Computed values

When interstitial Fe in C [Fd-3m] (in the lowest form on its migration path) is calculated with hybrid DFT (HSE06) (remark: a rival form or path lies close; the same calculation in r2SCAN missed its lab check), the defect relaxation volume for q = 0 is 15.0 Å³.

We ran transition-state theory on optB88-vdW//r²SCAN+rVV10 on aniline adsorbed on clean amorphous Al₂O₃ (1.11 nm² supercell, gas pressure 10 Pa) (remark: not checked against measurements; one patch of a glass that a learned potential made) and found that its log10(equilibrium coverage) of the molecularly adsorbed species at 250 °C, as a fraction of sites and with reactions neglected is 0.0.

When an a-HfO₂ film on a-SiO₂ (IF1) is calculated with TASK (remark: one small model of the interface; the same calculation in HSE06 missed its lab check), the ΔE_V, E_V(a-HfO₂) − E_V(a-SiO₂) is 0.85 eV and the conduction band step going from amorphous HfO₂ up to amorphous SiO₂ is 2.33 eV.

When substrate-free 1L 2H-MoSe₂ containing an intralayer Mo interstitial is calculated with r²SCAN+rVV10 (remark: the same atoms are lower as another defect; such values missed their lab check), the (1+/0) donor level above the valence band is 0.44 eV, the (1+/0) donor level below the conduction band is 1.13 eV, the position of the +1/0 defect transition level relative to E_vac is -5.14 eV, the (0/1-) acceptor level above the valence band is 1.51 eV, the (0/1-) acceptor level below the conduction band is 0.06 eV and the position of the 0/-1 defect transition level relative to E_vac is -4.07 eV.

We ran CCSD(T)//ωB97X-D3(BJ) on the GaCl(NSi₂H₆) + Cl channel of gas-phase GaCl₂(NSi₂H₆) dissociation (remark: not checked against measurements) and found that its BDE at 0 K is 4.30 eV.

We ran rev-vdW-DF2//PBE0-D3(BJ) on the gas-phase reaction AlHBr2 → AlBr + HBr (remark: the same calculation in ωB97M-V missed its lab check) and found that its reaction enthalpy at 298 K is 193.2 kJ mol⁻¹.

We ran PBE0-D3(BJ) on r²SCAN+rVV10 geometries on the reaction Si-CH3 + H2S → Si-SH + CH4 of one molecule with one Si-CH3 bond in hydrogenated amorphous SiCN with 39 atomic percent hydrogen (simulated as Si₃₆N₂₂C₂₈H₅₄) (scissile bond of 1.88 Å chosen to give a low-energy transition structure, attacked Si center bearing 1 N and 3 C, departing C bearing 3 H and 1 Si, angled 106°, 112° and 116° from that bond) (remark: the same calculation in r2SCAN+rVV10 missed its lab check on reaction energies; the glass is a bond-switching model) and found that its energy of reaction (referenced to the free gas and pristine glass, with the byproduct desorbed to the gas phase, negative when favorable) is -0.88 eV.

When MoPt2-type WPt₂ (r2SCAN-relaxed structure, a < b < c) is calculated with r²SCAN + Boltzmann transport with a constant mean free path (remark: not checked against measurements), the orbital contribution to the transverse MR ratio (3-axis avg., B·λ = 100 T·nm) is 0.61 %, the orbital contribution to the transverse MR ratio (3-axis avg., B·λ = 1000 T·nm) is 25 %, the orbital Δρ_∥/ρ_0 averaged over three axes at Bℓ = 100 T·nm is 0.37 % and the orbital Δρ_∥/ρ_0 averaged over three axes at Bℓ = 1000 T·nm is 13 %.